Relaxed structures from a DFT study of the reaction O-Zr(NEtMe)3* + H2O → O-Zr(NEtMe)2(OH)* + HNEtMe (co-reactant's ligand exchange; following O-H* + Zr(NEtMe)4 → O-Zr(NEtMe)3* + HNEtMe; the grafted Zr is bonded to one O and two OH of the surface) on hydroxylated α-Al2O3(0001), with 15.3 bridging OH per nm²

They can include metastable forms, forms that only their symmetry keeps from distorting, and reference structures, such as a clean host or a free molecule. Many lattices were held, and may come from another functional. Learned potentials proposed many of the starting structures, and made any amorphous part.

A slab (49 Al, 9 C, 46 H, 3 N, 85 O and 1 Zr atoms), relaxed in r2SCAN+rVV10 with the first 35 atoms held:
193
Lattice="12.5758 0 0 -6.2879 10.891 0 0 0 25" pbc="T T F"
Al 0.001 0 6
Al 8.085 1.556 6
Al 3.594 3.112 6
Al -0.897 4.668 6
Al 7.187 6.224 6
Al 2.696 7.78 6
Al -1.796 9.335 6
O 11.002 0.59 6.137
O 1.299 1.069 6.137
O 3.871 1.453 6.137
O 6.511 2.146 6.137
O 9.383 2.625 6.137
O -0.621 3.009 6.137
O 2.019 3.702 6.137
O 4.892 4.181 6.137
O 7.464 4.565 6.137
O -2.472 5.258 6.137
O 0.401 5.737 6.137
O 2.972 6.121 6.137
O 5.612 6.814 6.137
O -4.091 7.293 6.137
O -1.519 7.677 6.137
O 1.121 8.369 6.137
O 3.994 8.848 6.137
O 6.565 9.233 6.137
O -3.37 9.925 6.137
O -0.498 10.404 6.137
O 2.074 10.789 6.137
Al 5.391 1.038 7.002
Al 0.899 2.594 7.002
Al 8.984 4.149 7.002
Al 4.492 5.705 7.002
Al 0.001 7.261 7.002
Al -4.491 8.817 7.002
Al 3.594 10.373 7.002
Al 2.695 0.517 7.278
Al 10.779 2.074 7.28
Al 6.291 3.63 7.277
Al 1.796 5.19 7.278
Al -2.694 6.743 7.279
Al 5.39 8.297 7.279
Al 0.899 9.855 7.279
O 4.271 0.071 8.28
O 6.785 0.56 8.273
O 9.598 0.931 8.274
O -0.215 1.625 8.28
O 2.294 2.118 8.282
O 5.104 2.488 8.278
O 7.873 3.177 8.276
O 10.388 3.667 8.282
O 0.616 4.043 8.283
O 3.377 4.732 8.274
O 5.891 5.222 8.274
O 8.706 5.596 8.276
O -1.113 6.291 8.28
O 1.397 6.786 8.278
O 4.211 7.154 8.274
O 6.975 7.843 8.276
O -3.094 8.34 8.273
O -0.284 8.714 8.275
O 2.478 9.401 8.277
O 4.99 9.891 8.272
O -4.777 10.267 8.277
Al 8.087 1.553 9.15
Al 3.595 3.116 9.136
Al 7.194 6.218 9.148
Al -1.798 9.335 9.148
Al 6.281 10.886 9.145
Al -0.898 4.67 9.155
Al 2.699 7.785 9.161
Al 5.388 1.04 9.606
Al 0.896 2.59 9.602
Al 8.99 4.144 9.611
Al 4.502 5.713 9.596
Al -0.002 7.274 9.608
Al -4.498 8.808 9.607
Al 3.586 10.364 9.61
O 6.696 2.042 10.449
O 2.972 6.338 10.427
O 5.812 6.694 10.449
O 8.352 0.12 10.454
O 11.185 0.471 10.451
O 1.106 0.958 10.463
O 3.851 1.682 10.464
O 9.205 2.516 10.465
O -0.596 3.227 10.496
O 2.196 3.61 10.481
O 4.701 4.075 10.46
O 7.47 4.785 10.455
O -2.273 5.133 10.469
O 0.213 5.627 10.459
O 8.312 7.18 10.459
O -1.522 7.906 10.456
O 1.302 8.261 10.473
O 3.796 8.732 10.464
O 6.554 9.44 10.458
O -3.193 9.81 10.46
O -0.694 10.305 10.457
Al 1.805 5.254 11.33
Al 2.679 0.505 11.373
Al 10.784 2.062 11.404
Al 6.3 3.627 11.376
Al -2.676 6.734 11.386
Al 5.375 8.263 11.411
Al 0.895 9.865 11.393
Al 8.065 1.577 11.72
Al 3.589 3.124 11.689
Al -0.885 4.677 11.733
Al 7.181 6.24 11.71
Al -1.824 9.364 11.713
Al 6.242 10.846 11.703
Al 2.655 7.764 11.757
O 9.608 1.117 12.546
O 4.219 7.335 12.525
H 3.102 9.895 12.519
O 4.04 0.012 12.609
O 6.919 0.462 12.579
H 4.799 0.623 12.628
O -0.432 1.468 12.623
H 0.432 1.898 12.619
O 2.36 2.076 12.587
O 5.104 2.647 12.553
O 7.651 3.101 12.614
O -1.993 3.55 12.618
O 3.226 4.648 12.644
O 6.023 5.115 12.572
H 4.019 5.223 12.604
O 8.718 5.761 12.566
O -1.289 6.209 12.597
O 1.601 6.614 12.639
O 6.776 7.754 12.616
O -2.928 8.218 12.61
H 7.529 8.37 12.641
O -0.278 8.906 12.558
O 2.303 9.339 12.624
O 5.099 9.761 12.577
O -4.773 10.445 12.551
H 1.079 3.419 12.721
H 8.397 3.725 12.658
O 0.706 4.318 12.692
H -0.54 6.83 12.651
H 6.348 4.855 13.438
H -2.531 7.931 13.439
H 7.204 0.323 13.493
H 9.716 1.167 13.498
H 2.653 1.855 13.478
H 5.304 2.847 13.468
H -1.694 3.279 13.489
H 8.868 6.024 13.476
H 4.276 7.032 13.458
H -0.169 9.195 13.466
H 5.334 9.477 13.464
H -4.598 10.606 13.48
H 2.309 10.082 14.248
Zr 1.844 5.543 14.387
H 0.191 2.511 14.488
H 1.091 8.404 14.72
H 5.686 8.142 14.872
O 2.212 10.804 14.912
H -1.987 5.514 14.957
H 4.578 4.359 15.077
N 3.749 6.288 15.098
H 2.261 1.102 15.201
H 5.779 5.657 15.277
H -0.599 8.419 15.258
H 3.13 8.245 15.386
C 0.676 2.598 15.46
N 1.539 3.756 15.466
C 4.756 5.339 15.537
C 0.411 8.035 15.493
H 0.661 0.435 15.607
N 0.469 6.596 15.555
H -2.304 7.096 15.692
C 1.352 1.265 15.796
C 3.83 7.538 15.845
H 2.046 10.367 15.753
C -1.957 6.077 15.894
C 5.219 8.182 15.864
H -0.142 2.737 16.196
H 5.148 9.225 16.188
C -0.534 6.061 16.461
H 0.7 8.5 16.455
H 4.745 5.187 16.631
H -2.658 5.632 16.608
H 5.896 7.67 16.553
H -0.275 5.026 16.695
H 1.655 1.212 16.844
C 2.104 3.966 16.795
H 2.5 4.985 16.899
H 3.493 7.402 16.893
H 2.927 3.276 17.032
H -0.518 6.618 17.415
H 1.337 3.845 17.579

A slab (49 Al, 9 C, 46 H, 3 N, 85 O and 1 Zr atoms), relaxed in r2SCAN+rVV10 with the first 35 atoms held:
193
Lattice="12.5758 0 0 -6.2879 10.891 0 0 0 25" pbc="T T F"
Al 0.001 0 6
Al 8.085 1.556 6
Al 3.594 3.112 6
Al -0.897 4.668 6
Al 7.187 6.224 6
Al 2.696 7.78 6
Al -1.796 9.335 6
O 11.002 0.59 6.137
O 1.299 1.069 6.137
O 3.871 1.453 6.137
O 6.511 2.146 6.137
O 9.383 2.625 6.137
O -0.621 3.009 6.137
O 2.019 3.702 6.137
O 4.892 4.181 6.137
O 7.464 4.565 6.137
O -2.472 5.258 6.137
O 0.401 5.737 6.137
O 2.972 6.121 6.137
O 5.612 6.814 6.137
O -4.091 7.293 6.137
O -1.519 7.677 6.137
O 1.121 8.369 6.137
O 3.994 8.848 6.137
O 6.565 9.233 6.137
O -3.37 9.925 6.137
O -0.498 10.404 6.137
O 2.074 10.788 6.137
Al 5.39 1.038 7.002
Al 0.899 2.594 7.002
Al 8.984 4.149 7.002
Al 4.492 5.705 7.002
Al 0.001 7.261 7.002
Al -4.49 8.817 7.002
Al 3.594 10.373 7.002
Al 2.695 0.517 7.279
Al 10.779 2.073 7.28
Al 6.291 3.63 7.278
Al 1.797 5.19 7.278
Al -2.694 6.743 7.278
Al 5.39 8.298 7.279
Al 0.899 9.855 7.278
O 4.271 0.071 8.278
O 6.786 0.561 8.275
O 9.599 0.931 8.277
O -0.216 1.625 8.283
O 2.292 2.12 8.282
O 5.106 2.489 8.279
O 7.873 3.175 8.279
O 10.387 3.666 8.282
O 0.614 4.043 8.283
O 3.377 4.731 8.276
O 5.891 5.222 8.276
O 8.705 5.596 8.276
O -1.113 6.29 8.278
O 1.397 6.783 8.276
O 4.211 7.154 8.273
O 6.974 7.843 8.277
O -3.095 8.34 8.272
O -0.286 8.714 8.273
O 2.48 9.403 8.276
O 4.991 9.893 8.275
O -4.777 10.268 8.277
Al 3.596 3.115 9.142
Al -0.9 4.67 9.15
Al 7.193 6.217 9.149
Al -1.799 9.336 9.146
Al 6.285 10.888 9.148
Al 8.087 1.551 9.153
Al 2.699 7.783 9.156
Al 5.384 1.042 9.609
Al 0.898 2.592 9.605
Al 8.985 4.143 9.612
Al 4.502 5.709 9.598
Al -0.005 7.274 9.604
Al -4.496 8.81 9.607
Al 3.588 10.364 9.611
O 2.979 6.344 10.434
O -1.528 7.903 10.447
O 8.359 0.123 10.46
O 11.183 0.47 10.463
O 1.101 0.961 10.467
O 3.843 1.684 10.454
O 6.695 2.035 10.464
O 9.207 2.515 10.47
O -0.597 3.226 10.497
O 2.189 3.618 10.486
O 4.695 4.077 10.467
O 7.467 4.781 10.458
O -2.276 5.132 10.466
O 0.211 5.627 10.456
O 5.809 6.694 10.452
O 8.308 7.18 10.459
O 1.307 8.262 10.451
O 3.801 8.734 10.463
O 6.556 9.441 10.458
O -3.194 9.813 10.459
O -0.694 10.304 10.453
Al 1.805 5.263 11.331
Al 2.678 0.516 11.382
Al 10.79 2.061 11.398
Al 6.291 3.622 11.402
Al -2.681 6.735 11.382
Al 5.379 8.266 11.401
Al 0.896 9.854 11.377
Al 8.066 1.575 11.723
Al 3.576 3.13 11.698
Al -0.89 4.678 11.723
Al 7.179 6.234 11.711
Al 2.655 7.786 11.748
Al -1.828 9.364 11.711
Al 6.244 10.847 11.71
O 5.096 2.654 12.541
O 4.219 7.302 12.524
O -0.281 8.884 12.522
O 4.039 0.003 12.607
O 6.931 0.446 12.597
H 4.789 0.623 12.648
O 9.609 1.104 12.57
O -0.436 1.465 12.642
O 2.37 2.063 12.599
O 7.663 3.094 12.627
O -2 3.549 12.613
O 6.035 5.109 12.571
H 3.974 5.263 12.62
O 8.718 5.761 12.567
O -1.29 6.206 12.592
O 1.584 6.638 12.611
H -0.551 6.842 12.624
O 6.771 7.747 12.623
O -2.931 8.215 12.606
H 7.522 8.364 12.646
O 2.263 9.325 12.624
O 5.116 9.743 12.593
H 3.031 9.925 12.636
O -4.772 10.436 12.553
H 0.433 1.885 12.685
H 1.086 3.431 12.725
H 8.402 3.727 12.653
O 0.694 4.325 12.706
O 3.199 4.663 12.669
H 7.297 0.157 13.437
H 6.348 4.835 13.436
H -2.539 7.934 13.439
H -0.112 9.076 13.445
H 9.767 1.344 13.484
H 2.773 1.875 13.474
H 5.155 2.725 13.498
H -1.684 3.313 13.489
H 8.842 6.059 13.471
H 4.292 7.299 13.486
H 5.426 9.45 13.454
H -4.583 10.628 13.472
Zr 1.741 5.643 14.392
H -0.079 2.898 14.492
H 4.655 4.637 14.717
H 1.233 8.603 14.787
H -2.151 6 14.88
O 3.641 2.313 15.005
H 3.808 9.068 14.993
H 5.633 6.059 15.138
H 1.408 1.025 15.205
H 2.854 2.913 15.217
H -0.511 8.708 15.172
N 3.515 6.291 15.337
C 4.725 5.488 15.396
C 0.313 2.881 15.51
N 0.398 6.802 15.488
C 0.45 8.247 15.47
H 5.354 8.331 15.48
N 1.415 3.833 15.602
H -0.267 0.811 15.724
H 3.694 1.677 15.724
H -2.316 7.567 15.708
C -2.065 6.509 15.845
C 4.348 8.601 15.824
C 0.628 1.425 15.86
H -0.513 3.206 16.172
C 3.586 7.371 16.319
H 4.877 5.081 16.411
C -0.644 6.321 16.38
H -2.799 6.092 16.542
H 0.672 8.659 16.471
H -0.489 5.254 16.554
H 2.576 7.67 16.607
H 4.46 9.344 16.621
H 0.96 1.311 16.896
C 1.822 3.991 17.002
H 2.523 4.823 17.103
H 4.068 6.994 17.238
H 2.318 3.094 17.408
H -0.556 6.817 17.364
H 0.959 4.194 17.656

A slab (49 Al, 6 C, 37 H, 2 N, 85 O and 1 Zr atoms), relaxed in r2SCAN+rVV10 with the first 35 atoms held:
180
Lattice="12.5758 0 0 -6.2879 10.891 0 0 0 25" pbc="T T F"
Al 0.001 0 6
Al 8.085 1.556 6
Al 3.594 3.112 6
Al -0.897 4.668 6
Al 7.187 6.224 6
Al 2.696 7.78 6
Al -1.796 9.335 6
O 11.002 0.59 6.137
O 1.299 1.069 6.137
O 3.871 1.453 6.137
O 6.511 2.146 6.137
O 9.383 2.625 6.137
O -0.621 3.009 6.137
O 2.019 3.702 6.137
O 4.892 4.181 6.137
O 7.464 4.565 6.137
O -2.472 5.258 6.137
O 0.401 5.737 6.137
O 2.972 6.121 6.137
O 5.612 6.814 6.137
O -4.091 7.293 6.137
O -1.519 7.677 6.137
O 1.121 8.369 6.137
O 3.994 8.848 6.137
O 6.565 9.233 6.137
O -3.37 9.925 6.137
O -0.498 10.404 6.137
O 2.074 10.789 6.137
Al 5.391 1.038 7.002
Al 0.899 2.594 7.002
Al 8.984 4.149 7.002
Al 4.492 5.705 7.002
Al 0.001 7.261 7.002
Al -4.491 8.817 7.002
Al 3.594 10.373 7.002
Al 2.694 0.517 7.279
Al 10.779 2.073 7.279
Al 6.291 3.63 7.277
Al 1.797 5.19 7.275
Al -2.694 6.744 7.277
Al 5.39 8.298 7.28
Al 0.899 9.854 7.279
O 4.271 0.071 8.282
O 6.785 0.559 8.276
O 9.599 0.931 8.278
O -0.215 1.622 8.282
O 2.294 2.115 8.28
O 5.104 2.486 8.28
O 7.872 3.174 8.279
O 10.385 3.666 8.278
O 0.614 4.042 8.277
O 3.38 4.734 8.271
O 5.893 5.224 8.273
O 8.705 5.596 8.275
O -1.116 6.291 8.275
O 1.397 6.785 8.275
O 4.212 7.155 8.272
O 6.974 7.844 8.277
O -3.095 8.341 8.274
O -0.286 8.715 8.275
O 2.479 9.402 8.279
O 4.991 9.892 8.277
O -4.777 10.268 8.28
Al 3.593 3.117 9.136
Al -0.899 4.669 9.144
Al 7.196 6.22 9.147
Al 8.086 1.549 9.152
Al 2.7 7.784 9.16
Al -1.801 9.337 9.151
Al 6.286 10.886 9.154
Al 5.382 1.039 9.611
Al 0.898 2.586 9.602
Al 8.987 4.142 9.609
Al 4.506 5.71 9.592
Al -0.008 7.276 9.6
Al -4.496 8.814 9.611
Al 3.588 10.363 9.615
O 0.208 5.63 10.44
O 2.98 6.345 10.425
O 8.357 0.12 10.461
O 11.184 0.471 10.467
O 1.101 0.961 10.476
O 3.847 1.683 10.47
O 6.695 2.033 10.463
O 9.203 2.516 10.47
O -0.603 3.221 10.483
O 2.203 3.617 10.452
O 4.708 4.073 10.455
O 7.47 4.783 10.454
O -2.277 5.131 10.463
O 5.81 6.695 10.451
O 8.309 7.181 10.459
O -1.527 7.906 10.451
O 1.301 8.254 10.464
O 3.797 8.733 10.467
O 6.557 9.444 10.465
O -3.195 9.817 10.467
O -0.692 10.304 10.461
Al 1.803 5.253 11.298
Al 2.675 0.518 11.407
Al 10.784 2.061 11.398
Al 6.3 3.626 11.383
Al -2.678 6.735 11.382
Al 5.377 8.268 11.4
Al 0.896 9.85 11.385
Al 8.063 1.572 11.723
Al 3.591 3.128 11.688
Al -0.892 4.675 11.712
Al 7.182 6.238 11.71
Al -1.829 9.367 11.717
Al 6.243 10.856 11.721
Al 2.644 7.769 11.764
O 4.221 7.291 12.523
O 4.038 0.004 12.618
O 6.935 0.442 12.605
O 9.601 1.102 12.566
O 2.35 2.099 12.574
O 5.107 2.646 12.551
O 7.658 3.095 12.624
H 1.08 3.382 12.592
O -1.983 3.541 12.623
O 0.702 4.283 12.62
O 3.231 4.669 12.605
O 6.039 5.107 12.571
H 3.988 5.293 12.56
O 8.721 5.755 12.56
O -1.292 6.203 12.587
O 1.599 6.596 12.632
H -0.544 6.827 12.628
O 6.769 7.746 12.623
O -2.938 8.215 12.604
O -0.287 8.888 12.55
O 2.258 9.313 12.633
O 5.112 9.739 12.591
H 3.031 9.907 12.642
O -4.776 10.45 12.573
H 4.78 0.631 12.663
O -0.467 1.453 12.672
H 8.401 3.723 12.66
H 7.52 8.364 12.654
H 0.374 1.903 12.806
H 7.329 0.153 13.434
H 6.368 4.852 13.436
H -2.547 7.94 13.439
H 9.777 1.332 13.479
H 2.467 2.138 13.541
H 5.278 2.84 13.473
H -1.596 3.266 13.46
H 8.872 6.016 13.471
H 4.309 7.302 13.482
H -0.138 9.131 13.464
H 5.411 9.457 13.459
H -4.58 10.653 13.488
Zr 1.801 5.435 14.325
H -2.188 5.042 14.789
O 1.947 3.459 14.931
H 4.678 4.573 14.889
H 3.678 8.963 14.874
H -1.052 7.742 15.045
H 0.689 8.074 14.976
H 5.588 6.072 15.148
N 3.458 6.202 15.379
C 4.715 5.488 15.49
N 0.229 6.098 15.498
C -0.082 7.507 15.517
H 5.207 8.33 15.536
H 2.269 3.333 15.829
C -2.13 5.319 15.845
C 4.165 8.574 15.774
H -2.584 6.309 15.964
H -0.31 4.27 16.308
C -0.673 5.305 16.314
C 3.413 7.342 16.285
H 9.848 4.616 16.433
H 4.916 5.193 16.534
H 2.369 7.618 16.464
H -0.117 7.904 16.547
H 4.177 9.37 16.526
H 3.823 7.048 17.267
H -0.634 5.65 17.364

A slab (49 Al, 6 C, 37 H, 2 N, 85 O and 1 Zr atoms), relaxed in r2SCAN+rVV10 with the first 35 atoms held:
180
Lattice="12.5758 0 0 -6.2879 10.891 0 0 0 25" pbc="T T F"
Al 0.001 0 6
Al 8.085 1.556 6
Al 3.594 3.112 6
Al -0.897 4.668 6
Al 7.187 6.224 6
Al 2.696 7.78 6
Al -1.796 9.335 6
O 11.002 0.59 6.137
O 1.299 1.069 6.137
O 3.871 1.453 6.137
O 6.511 2.146 6.137
O 9.383 2.625 6.137
O -0.621 3.009 6.137
O 2.019 3.702 6.137
O 4.892 4.181 6.137
O 7.464 4.565 6.137
O -2.472 5.258 6.137
O 0.401 5.737 6.137
O 2.972 6.121 6.137
O 5.612 6.814 6.137
O -4.091 7.293 6.137
O -1.519 7.677 6.137
O 1.121 8.369 6.137
O 3.994 8.848 6.137
O 6.565 9.233 6.137
O -3.37 9.925 6.137
O -0.498 10.404 6.137
O 2.074 10.789 6.137
Al 5.391 1.038 7.002
Al 0.899 2.594 7.002
Al 8.984 4.149 7.002
Al 4.492 5.705 7.002
Al 0.001 7.261 7.002
Al -4.491 8.817 7.002
Al 3.594 10.373 7.002
Al 2.694 0.516 7.279
Al 10.779 2.073 7.28
Al 6.291 3.63 7.278
Al 1.796 5.191 7.274
Al -2.694 6.744 7.278
Al 5.391 8.298 7.28
Al 0.899 9.855 7.279
O 4.272 0.071 8.282
O 6.785 0.56 8.277
O 9.599 0.931 8.279
O -0.215 1.622 8.283
O 2.294 2.115 8.279
O 5.105 2.486 8.28
O 7.872 3.175 8.28
O 10.385 3.666 8.279
O 0.614 4.042 8.277
O 3.38 4.732 8.269
O 5.894 5.224 8.274
O 8.705 5.596 8.276
O -1.116 6.292 8.275
O 1.396 6.786 8.273
O 4.213 7.156 8.27
O 6.974 7.845 8.277
O -3.095 8.341 8.274
O -0.287 8.715 8.275
O 2.479 9.403 8.278
O 4.991 9.893 8.277
O -4.777 10.268 8.28
Al 3.593 3.116 9.133
Al -0.9 4.669 9.145
Al 7.195 6.221 9.149
Al 8.087 1.55 9.153
Al 2.7 7.784 9.157
Al -1.801 9.336 9.152
Al 6.286 10.885 9.155
Al 5.383 1.038 9.611
Al 0.897 2.586 9.601
Al 8.986 4.143 9.611
Al 4.506 5.711 9.592
Al -0.007 7.277 9.6
Al -4.496 8.813 9.611
Al 3.588 10.364 9.615
O 0.208 5.631 10.441
O 2.975 6.344 10.414
O 8.357 0.122 10.462
O 11.185 0.472 10.469
O 1.102 0.962 10.477
O 3.847 1.681 10.469
O 6.693 2.034 10.465
O 9.203 2.518 10.471
O -0.601 3.223 10.485
O 2.201 3.614 10.451
O 4.707 4.073 10.454
O 7.468 4.783 10.459
O -2.276 5.131 10.466
O 5.812 6.694 10.45
O 8.31 7.18 10.46
O -1.525 7.906 10.453
O 1.301 8.257 10.462
O 3.798 8.734 10.465
O 6.557 9.444 10.466
O -3.194 9.815 10.468
O -0.692 10.303 10.463
Al 1.806 5.254 11.29
Al 2.676 0.514 11.404
Al 10.786 2.063 11.398
Al 6.296 3.626 11.387
Al -2.679 6.735 11.383
Al 5.377 8.268 11.407
Al 0.898 9.852 11.387
Al 8.064 1.575 11.724
Al 3.587 3.122 11.682
Al -0.888 4.678 11.716
Al 7.179 6.239 11.711
Al -1.827 9.367 11.72
Al 6.242 10.855 11.724
Al 2.651 7.778 11.754
H 4.01 5.264 12.546
O 4.219 7.312 12.51
O 4.037 0.005 12.618
O 6.933 0.446 12.603
O 9.603 1.108 12.569
O 2.349 2.097 12.581
O 5.101 2.649 12.555
O 7.656 3.098 12.625
H 1.083 3.396 12.623
O -1.98 3.544 12.625
O 0.707 4.298 12.629
O 3.233 4.668 12.591
O 6.028 5.113 12.579
O 8.718 5.756 12.564
O -1.292 6.206 12.589
O 1.604 6.606 12.625
H -0.547 6.833 12.63
O 6.773 7.748 12.623
O -2.937 8.215 12.606
O -0.285 8.885 12.554
O 2.254 9.316 12.631
O 5.11 9.744 12.595
O -4.774 10.449 12.57
H 4.782 0.63 12.664
O -0.457 1.461 12.67
H 8.396 3.729 12.661
H 7.525 8.364 12.65
H 3.032 9.902 12.657
H 0.394 1.903 12.769
H 7.318 0.157 13.435
H 6.354 4.861 13.447
H -2.545 7.939 13.441
H 9.773 1.344 13.481
H 2.509 2.112 13.54
H 5.25 2.864 13.477
H -1.592 3.264 13.459
H 8.862 6.025 13.473
H 4.267 7.119 13.46
H -0.125 9.112 13.471
H 5.399 9.433 13.457
H -4.575 10.641 13.487
Zr 1.852 5.476 14.31
H -2.137 5.081 14.729
O 2.097 3.528 14.952
H -1.033 7.722 15.102
H 0.696 8.107 15.135
H 2.83 8.335 15.105
H 4.703 4.629 15.176
N 3.56 6.382 15.174
H 5.663 6.124 15.318
N 0.276 6.089 15.516
H 4.527 8.218 15.533
C 4.719 5.631 15.617
C -0.079 7.486 15.604
C 3.54 7.741 15.699
C -2.082 5.272 15.804
H 2.138 3.369 15.899
H -2.544 6.244 16.004
H -0.258 4.204 16.193
H 9.904 4.518 16.334
C -0.624 5.235 16.272
H 4.757 5.498 16.71
H -0.173 7.821 16.652
C 3.183 7.845 17.179
H -0.589 5.502 17.344
H 2.214 7.372 17.362
H 3.127 8.892 17.494
H 3.927 7.348 17.806

A slab (49 Al, 6 C, 37 H, 2 N, 85 O and 1 Zr atoms), relaxed in r2SCAN+rVV10 with the first 35 atoms held:
180
Lattice="12.5758 0 0 -6.2879 10.891 0 0 0 25" pbc="T T F"
Al 0.001 0 6
Al 8.085 1.556 6
Al 3.594 3.112 6
Al -0.897 4.668 6
Al 7.187 6.224 6
Al 2.696 7.78 6
Al -1.796 9.335 6
O 11.002 0.59 6.137
O 1.299 1.069 6.137
O 3.871 1.453 6.137
O 6.511 2.146 6.137
O 9.383 2.625 6.137
O -0.621 3.009 6.137
O 2.019 3.702 6.137
O 4.892 4.181 6.137
O 7.464 4.565 6.137
O -2.472 5.258 6.137
O 0.401 5.737 6.137
O 2.972 6.121 6.137
O 5.612 6.814 6.137
O -4.091 7.293 6.137
O -1.519 7.677 6.137
O 1.121 8.369 6.137
O 3.994 8.848 6.137
O 6.565 9.233 6.137
O -3.37 9.925 6.137
O -0.498 10.404 6.137
O 2.074 10.789 6.137
Al 5.391 1.038 7.002
Al 0.899 2.594 7.002
Al 8.984 4.149 7.002
Al 4.492 5.705 7.002
Al 0.001 7.261 7.002
Al -4.491 8.817 7.002
Al 3.594 10.373 7.002
Al 2.695 0.517 7.279
Al 10.779 2.073 7.28
Al 6.291 3.63 7.277
Al 1.797 5.19 7.276
Al -2.694 6.744 7.279
Al 5.39 8.298 7.279
Al 0.9 9.854 7.279
O 4.272 0.071 8.281
O 6.786 0.56 8.277
O 9.599 0.932 8.277
O -0.215 1.623 8.283
O 2.294 2.117 8.282
O 5.106 2.487 8.278
O 7.872 3.176 8.28
O 10.386 3.666 8.281
O 0.614 4.042 8.281
O 3.379 4.731 8.272
O 5.893 5.223 8.274
O 8.704 5.596 8.278
O -1.115 6.291 8.276
O 1.396 6.784 8.274
O 4.212 7.155 8.27
O 6.975 7.844 8.277
O -3.095 8.34 8.273
O -0.286 8.715 8.273
O 2.479 9.403 8.276
O 4.991 9.893 8.275
O -4.777 10.268 8.279
Al 3.597 3.116 9.135
Al -0.9 4.67 9.148
Al -1.799 9.335 9.15
Al 8.088 1.551 9.152
Al 7.194 6.22 9.15
Al 2.7 7.784 9.158
Al 6.284 10.886 9.151
Al 5.387 1.039 9.608
Al 0.896 2.589 9.602
Al 8.985 4.144 9.611
Al 4.505 5.712 9.593
Al -0.006 7.275 9.603
Al -4.498 8.81 9.609
Al 3.587 10.363 9.613
O 0.208 5.625 10.447
O 2.979 6.343 10.417
O 5.812 6.695 10.449
O 8.357 0.124 10.46
O 11.183 0.471 10.465
O 1.101 0.962 10.47
O 3.851 1.685 10.462
O 6.693 2.035 10.465
O 9.203 2.518 10.47
O -0.6 3.223 10.492
O 2.196 3.613 10.474
O 4.705 4.075 10.457
O 7.467 4.783 10.462
O -2.276 5.131 10.467
O 8.31 7.18 10.461
O -1.527 7.904 10.451
O 1.304 8.26 10.454
O 3.798 8.735 10.462
O 6.555 9.445 10.461
O -3.194 9.813 10.462
O -0.694 10.303 10.46
Al 1.806 5.262 11.307
Al 2.679 0.513 11.375
Al 10.784 2.062 11.395
Al 6.299 3.626 11.392
Al -2.679 6.735 11.384
Al 5.374 8.267 11.404
Al 0.898 9.851 11.384
Al 8.063 1.573 11.723
Al 3.589 3.133 11.686
Al -0.891 4.677 11.721
Al 7.178 6.239 11.715
Al -1.827 9.366 11.718
Al 6.24 10.853 11.718
Al 2.653 7.779 11.758
O 4.222 7.312 12.515
O -0.284 8.887 12.539
O 4.036 0.012 12.611
O 6.928 0.447 12.598
H 4.793 0.624 12.649
O 9.603 1.106 12.568
O 2.362 2.08 12.581
O 5.099 2.648 12.559
O 7.656 3.095 12.626
O -1.992 3.545 12.623
O 3.231 4.668 12.619
O 6.026 5.114 12.58
H 4.008 5.268 12.578
O 8.72 5.757 12.564
O -1.292 6.206 12.594
O 1.589 6.612 12.601
H -0.542 6.829 12.627
O 6.774 7.753 12.618
O -2.933 8.218 12.61
H 7.53 8.364 12.639
O 2.253 9.318 12.628
O 5.113 9.746 12.596
O -4.77 10.451 12.555
O -0.454 1.464 12.655
H 0.401 1.905 12.727
H 1.084 3.418 12.708
H 8.394 3.728 12.66
O 0.692 4.31 12.68
H 3.027 9.908 12.658
H 7.297 0.154 13.436
H -2.537 7.932 13.439
H 9.764 1.347 13.481
H 2.666 1.876 13.474
H 5.255 2.867 13.479
H -1.616 3.266 13.463
H 6.323 4.886 13.465
H 8.876 6.013 13.475
H 4.3 7.208 13.477
H -0.107 9.06 13.463
H 5.414 9.433 13.452
H -4.566 10.594 13.479
Zr 1.839 5.52 14.337
H 1.09 8.297 14.883
H -0.028 3.007 15.049
H -1.982 5.256 14.994
O 3.56 6.377 14.993
H 1.129 1.671 15.055
H -0.666 8.218 15.19
H 3.451 2.114 15.298
N 1.962 3.621 15.282
H 4.034 3.788 15.317
C 0.909 2.663 15.501
C 0.323 7.865 15.54
N 0.436 6.424 15.567
C 3.254 3.128 15.719
H -2.346 6.781 15.814
H 3.61 6.827 15.84
C -1.946 5.771 15.959
C -0.507 5.806 16.481
H 0.467 8.299 16.545
H 0.696 2.481 16.567
H -0.176 4.782 16.681
H -2.604 5.259 16.668
C 3.428 3.045 17.236
H 4.426 2.681 17.497
H -0.489 6.333 17.452
H 2.698 2.369 17.687
H 3.292 4.036 17.678
